Computed values

[DFT-PBEsol] Sc₂₇WIn₆Al₂₀ [Pm-3m]: elastic shear modulus = 41 GPa, Young's modulus (Y) = 105 GPa
[DFT (r2SCAN)] Mo₃Fe [Pm-3n]: elastic shear modulus = 118 GPa, Young's modulus (Y) = 304 GPa
[DFT (r2SCAN)] C14 HfFe₂: elastic shear modulus = 92 GPa, Young's modulus (Y) = 229 GPa
[r2SCAN+U] iron(III) titanate [Cc]: elastic shear modulus = 88 GPa, Young's modulus (Y) = 230 GPa
[DFT (r2SCAN)] beryllium monosulfide [P6₃mc]: elastic shear modulus = 70 GPa, Young's modulus (Y) = 169 GPa
[DFT (r2SCAN)] tetrafluorogermane [I-43m]: elastic shear modulus = 5 GPa, Young's modulus (Y) = 12 GPa
[r2SCAN+U+rVV10] CaCu₃Tc₄O₁₂ [Im-3]: elastic shear modulus = 99 GPa, Young's modulus (Y) = 260 GPa
[DFT (r2SCAN)] LiBaB₈ [P4mm]: elastic shear modulus = 127 GPa, Young's modulus (Y) = 295 GPa
[DFT (r2SCAN)] Er₂Mn₃Co₄B₆ [R-3m]: elastic shear modulus = 120 GPa, Young's modulus (Y) = 287 GPa
[DFT (r2SCAN)] ThGaSi [Imma]: elastic shear modulus = 51 GPa, Young's modulus (Y) = 132 GPa
[r2SCAN+rVV10] CoO(OH) [Pnma]: elastic shear modulus = 110 GPa, Young's modulus (Y) = 274 GPa
[DFT (r2SCAN)] FePd₂ [I4/mmm]: elastic shear modulus = 63 GPa, Young's modulus (Y) = 169 GPa